DFT results

HSE06+D3(BJ) run on Au2CO3 [No. 11] finished: computed band gap = 1.47 eV
DFT-PBEsol run on Rh2Ni3 [No. 139] finished: spin polarisation near the Fermi level = -12.03 %, largest spin moment on one atom = 0.349 μB, magnetocrystalline anisotropy (positive for an easy axis) = 0.040 meV/atom, magnetocrystalline anisotropy per volume (positive for an easy axis) = 0.543 MJ/m³, orbital moment of the most magnetic element = 0.024 μB
vdW-DF-C09 run on Ni5Al3 [No. 65] finished: density of states within about 0.2 eV of the Fermi level = 0.476 states/eV per atom
MACE-MPA-0 (machine-learned potential) run on Hf3Cr2In3 [No. 71] (remark: not the ground state; doubtful: it relaxed to a cell whose proportions differ from the given one's by over 8%) finished: formation energy = 0.06 eV/atom
DFT-r2SCAN run on Ag2NiGeSe4 [No. 82], ↑↓↑↓ spin stacking of (110) planes (remark: doubtful) finished: magnetic moment = 0.00 μB/atom
DFT-HSE06 run on La5ScP6 [No. 12] finished: density of states within about 0.4 eV of the Fermi level = 0.060 states/eV per atom
rMS-RPBEl run on V7Ru [No. 229] finished: formation energy = -0.19 eV/atom
PET-OMat-S (machine-learned potential) run on TiSe2, 2D form finished: lowest optical phonon at the zone centre (negative if imaginary) = 52.30 cm⁻¹